First-principles data

DFT-PBEsol predicts that a substitutional Zr impurity at the Sc site in CsCl-type RuSc (1 in 16) has a mean density of states in a window of roughly ±0.4 eV centred on E_F of 0.882 states/eV per atom.
r2SCAN+rVV10 gives the (11-20) face of B₄FeTa in P6/mmm (4.6 Å film) (remark: doubtful: the cells may be in different spin or electronic states, so their differences needn't come from the stated change) a work function of 5.04 eV.
r2SCAN+D3(BJ) gives Bi4Te3SeS2 in Cm a mean atomic volume of 30.9 Å³ per atom.
mTASK gives a neutral S vacancy in CaO₄S in I4₁/a (24-atom cell) a total spin moment per cell of 2 Bohr magnetons and a largest single-site spin moment (m_max) of 0.540 Bohr magnetons.
DFT-PBEsol gives the (10-10) surface of Sc2Co3Al in P63/mmc (4.3 Å film) a surface formation energy of 2.07 J/m².
r2SCAN+rVV10 predicts that the (100) face of B₂CoMo₂ in Immm (9.4 Å film) has a work function of 4.55 eV.
optB88-vdW gives a neutral Pb vacancy (site 1 of 4) in Mg₃Pb₄S₃Se₄ in R3m (42-atom cell, from the pure elements) (remark: doubtful: it includes the strain energy of another functional's geometry) an E_f of 1.85 eV.
DFT-HSE06 gives a substitutional Al impurity at the Zn site (site 2 of 2) in HgMgTe₄Zn₂ in R3m (1 in 8) a calculated ε(lowest unoccupied) − ε(highest occupied) of 0.000 eV.
DFT-HSE06 gives Ba₂HfSe₄ in I4/mmm a length of lattice vector a of 5.166 angstrom, a lattice constant c of 16.36 angstrom, a theoretical density of 5.847 g/cm³, a ⟨d_NN⟩ of 2.784 angstrom and a shortest interatomic contact of 2.583 angstrom.
DFT-HSE06 predicts that a neutral Ca vacancy (next to 9 Ca and 3 La) in Ca₄La in R-3m (35-atom cell) has a mean density of states in a window of roughly ±0.4 eV centred on E_F of 1.052 states/eV per atom.
r2SCAN+D3(BJ) gives Te₃Ti in P-1 a mean atomic volume of 27.0 Å³ per atom.
DFT-PBEsol gives Ba2Sr4Te5S in P-1 a mean atomic volume of 36.4 Å³ per atom.
OFR2 gives a substitutional Pb impurity at the Ag site (next to 10 Ag and 2 Sn) in Ag₈Sn in I4/mmm (1 in 24) a mean density of states in a window of roughly ±0.4 eV centred on E_F of 0.277 states/eV per atom.
DFT-r2SCAN predicts that fergusonite LuNbO₄ (remark: doubtful: it includes the strain energy of another functional's geometry) has a formation energy from the elements of -3.48 eV per atom.
HSEsol gives the (100) face of CuMnNi₂ in I4/mmm (7.2 Å film) a net spin moment of 1.34 Bohr magnetons per atom.
DFT-HSE06 predicts that the (110) surface of NbAu4 in I4/m (13.5 Å film) has a work function of 5.13 eV.
DFT (LDA) predicts that a neutral Si vacancy (8-fold site) in Sc₃Si₅ in P1 (32-atom cell, Si-rich) (remark: doubtful: it includes the strain energy of another functional's geometry) has an E_f of 1.31 eV.
DFT-r2SCAN predicts that a neutral N vacancy (site 1 of 4) in B₃InN₄ in P3m1 (32-atom cell, from the pure elements) has an E_f of -1.76 eV.
revTPSS gives a neutral Hf vacancy (next to 6 Se) in Hf₂S₃Se₅Sn₂ in P3m1 (36-atom cell) (remark: doubtful: the moment doesn't fit the electron count, so bands are partly filled on this k-mesh) a calculated ε(lowest unoccupied) − ε(highest occupied) of 0.000 eV.
DFT-PBEsol predicts that the (100) face of O₂Sr in Cmcm (10.3 Å film) has an ionization potential (IP) of 4.04 eV.
DFT-HSE06 gives Fe₄Ge₆Hf in I-42m (remark: doubtful: it includes the strain energy of another functional's geometry) a formation energy from the elements of 0.24 eV per atom.
HISS predicts that a substitutional Hf impurity at the Zr site (site 3 of 3) in CNNbZr in P3m1 (1 in 12) has a mean density of states in a window of roughly ±0.4 eV centred on E_F of 0.172 states/eV per atom.
DFT-r2SCAN predicts that the (100) face of GeSc₂Te₄ in I-4m2 (8.7 Å film) has an electron affinity of 4.13 eV.
PET-OMat-S (machine-learned potential) predicts that a substitutional Cu impurity at the Zr site in Se₃Zr in P2₁/m (1 in 8) (remark: doubtful: it includes the strain energy of another functional's geometry) has a substitution energy E_sub of 5.33 eV.
DFT-PBEsol predicts that AsP₃Si₂Zn₂ in C2 has a Debye characteristic temperature from elastic data of 456.8 K.
r2SCAN+SOC gives the (010) face of Al₂In₃P₅ in C2/m (3.7 Å film) an electron affinity of 4.56 eV.
DFT-r2SCAN gives a substitutional Li impurity at the Cu site in AgCuScY in P4mm (1 in 8) a mean density of states in a window of roughly ±0.4 eV centred on E_F of 0.741 states/eV per atom.
DFT-r2SCAN predicts that neutral interstitial Rh in Ga₆RhSr in P4/mmm (32-atom cell) has a mean density of states in a window of roughly ±0.4 eV centred on E_F of 0.347 states/eV per atom.
r2SCAN+SOC predicts that a neutral C vacancy (next to 6 Ta) in C₂TaZr in R-3m (32-atom cell) has a mean density of states in a window of roughly ±0.4 eV centred on E_F of 0.256 states/eV per atom.
DFT-r2SCAN gives the (100) face of AuCuInPt in I-4m2 (9.9 Å film) a surface formation energy of 1.27 J/m².
MACE-MPA-0+D3(BJ) (machine-learned potential) gives Cs2ScCoBr6 in P-3m1 a formation energy from the elements of -1.70 eV per atom.
DFT-HSE06 predicts that the (11-20) surface of Sc4Ru2ZnGa in R-3m (6.9 Å film) has a work function of 3.89 eV.